DFT results

We ran WC on the (010) surface of monoclinic La6NSe3S2 (C2/m, No. 12) (6.1 Å film) and found that its electronic density of states near the Fermi level (within about 0.2 eV) is 0.524 states/eV per atom.
We ran PBEsol on the (001) surface of MgCd2S3 (Immm) (11.3 Å film) and found that its surface energy γ is 0.72 J m⁻².
We ran r²SCAN on monoclinic Ca2Pd2Ga (C2/c, No. 15) and found that its calculated band-gap energy is 0.00 eV.
We ran r2SCAN+D3(BJ) on a neutral Se antisite on the S site (site 3 of 3) in monoclinic Hf4S3Se4Te (Pm, No. 6) (24-atom cell, from the pure elements) and found that its defect formation energy is 0.54 eV.
We ran r²SCAN on Rb substituting for K (14-fold site) in K3Sb2 (C2/c) (1 in 18) and found that its a-axis length is 9.291 angstrom, its unit-cell parameter b is 9.527 angstrom, its lattice parameter c is 9.303 angstrom, its average bond length at the dopant site (14 nearest neighbors) is 4.024 angstrom and its relative change in volume per atom is 0.659 %.
We ran HSE06 on the (100) surface of tetragonal FeCo2Pt (I-4m2, No. 119) (3.6 Å film) and found that its calculated band-gap energy is 0.00 eV.
When a neutral Hg-site vacancy (next to 4 Se) in trigonal HgZn3S2Se2 (P3m1, No. 156) (48-atom cell) is calculated with optB88-vdW (remark: doubtful), the total spin magnetic moment of the cell is 0.135 μB and the maximum site-projected spin moment is 0.034 μB.
When a neutral S-site vacancy (next to 1 Hf and 2 V) in a sheet of HfVS2Se2 (36-atom cell, from the pure elements) is calculated with optPBE-vdW (remark: doubtful: it includes the strain energy of another functional's geometry), the defect formation energy is 1.65 eV.
We ran PET-OMAD-S (machine-learned potential) on the (100) surface of orthorhombic Au2SnBi (Pmmn, No. 59) (6.6 Å film) and found that its surface energy γ is 0.66 J m⁻².
When orthorhombic Ta2CN (Cmc21, No. 36) is calculated with HISS, the electronic density of states near the Fermi level (within about 0.2 eV) is 0.429 states/eV per atom.
We ran PBEsol on the (100) surface of Mn3Ga2Al2 (C2/m) (4.0 Å film) and found that its calculated band-gap energy is 0.00 eV.
When triclinic NiV2F12 (P-1, No. 2) is calculated with rVV10, the total magnetic moment per atom is 0.13 Bohr magnetons per atom.
We ran HISS on a Lu atom occupying a W lattice site in orthorhombic WAlO4 (Cmmm, No. 65) (1 in 4) (remark: doubtful: the average over energy may be far from the value at the Fermi level itself, and can even change the other way) and found that its electronic density of states near the Fermi level (within about 0.4 eV) is 0.116 states/eV per atom.
We ran PBEsol on tetragonal Yb2PdPt5 (I4/mmm, No. 139) and found that its longitudinal acoustic velocity (polycrystalline average) is 3.953 km/s, its speed of sound (shear waves, polycrystal) is 2.010 km/s and its Debye temperature (elastic) is 263.6 K.
When a neutral Ir-site vacancy in tetragonal Ba2Ir2SnSi (P4mm, No. 99) (24-atom cell) is calculated with r²SCAN, the electronic density of states near the Fermi level (within about 0.4 eV) is 0.562 states/eV per atom.
We ran MACE-MPA-0 (machine-learned potential) on monoclinic CaGa4O7 (C2/c, No. 15) and found that its formation energy is -2.26 eV per atom.
We ran HSEsol on a (010) film of BaZnP (about 12 Å thick (on the ordered crystal's own axes), with Hg for the outermost Zn) and found that its calculated minimum vertical band gap is 0.676 eV.
We ran r²SCAN on a neutral Bi antisite on the Ca site in trigonal CaCuBi (P31m, No. 157) (27-atom cell) (remark: doubtful: the result may have an error that comes from the set-up or the analysis) and found that its average displacement of first-nearest-neighbor atoms away from the defect site is 0.005 angstrom.
When a neutral O-site vacancy (next to 2 Ta and 1 V) in tetragonal VTaO4 (I41md, No. 109) (36-atom cell) is calculated with PBEsol, the electronic density of states near the Fermi level (within about 0.4 eV) is 0.363 states/eV per atom, the spin polarization near the Fermi level is 82.18 %, the total spin magnetic moment of the cell is 14 μB and the maximum site-projected spin moment is 1.713 μB.
When neutral F at an interstitial site in monoclinic In3Ga4P5As2 (Cm, No. 8) (42-atom cell) is calculated with r²SCAN, the maximum change in position of a host atom is 0.293 angstrom.
We ran N12 on tetragonal ScHfCu (P4/nmm, No. 129) (remark: without LO-TO splitting) and found that its highest-frequency Γ mode without LO–TO splitting is 213 1/cm.
When trigonal RhAuSn2 (P-3m1, No. 164) is calculated with PBEsol, the electronic density of states near the Fermi level (within about 0.2 eV) is 0.432 states/eV per atom, the mean magnitude of the group velocity on the Fermi surface is 8.304 10⁵ m/s, the Voigt–Reuss–Hill shear modulus is 38.40 GPa, the modulus of elasticity (Hill average) is 104.3 GPa, the elastic stiffness coefficient c11 is 155.5 GPa and the elastic stiffness coefficient c12 is 113.3 GPa.
When an As atom occupying a Te lattice site in trigonal CsRbTeSe (P3m1, No. 156) (1 in 9) is calculated with r2SCAN+rVV10, the total spin magnetic moment of the cell is 1 μB and the maximum site-projected spin moment is 0.332 μB.
When trigonal SnHgS2 (P-3m1, No. 164) is calculated with rev-vdW-DF2, the K_0 is 25 GPa.